First-principles data

At the HSE06+D3(BJ) level, SiTe2 [Ibam] (6 GPa) shows a frequency of the lowest Γ-point optical mode (negative values denote imaginary frequencies) of 48.11 cm-1.
At the HSE06 level, Rb2Ba2AsSb [P4mm] shows a computed E_gap of 1.3 eV.
According to r2SCAN, RuRhPt2Al4 [P4mm] has a volume per atom of 14 Å3/atom.
At the HSE06 level, Pd5Sn7 [I4mm] shows a second-order elastic constant C33 of 137.9 GPa, a second-order elastic constant C44 of 27.52 GPa, a ν_VRH of 0.342, a longitudinal wave velocity of the polycrystalline aggregate of 4.009 km/s, a speed of sound (shear waves, polycrystal) of 1.965 km/s and a Debye temperature from elastic constants of 238.4 K.
According to PET-OMat-S (machine-learned potential), HfVB4 [Pmmm] ((1+1) SL) has a formation energy per atom of -0.8 eV/atom.
According to BEEF-vdW, MgRuCuSn [F-43m] has a frequency of the lowest Γ-point optical mode (negative values denote imaginary frequencies) of 112.4 cm-1.
At the SevenNet-0 (machine-learned potential) level, CaPdO3 [P6_322] shows a frequency of the lowest Γ-point optical mode (negative values denote imaginary frequencies) of 95.57 cm-1.
According to HSE06, 2H-MoTe2 [P63/mmc] (+2% biaxial strain in the (0001) plane) has a computed E_gap of 1.0 eV. Measurements on unstrained MoTe2 (P63/mmc) find a band gap of 1.0 eV (single crystal, resistivity versus temperature).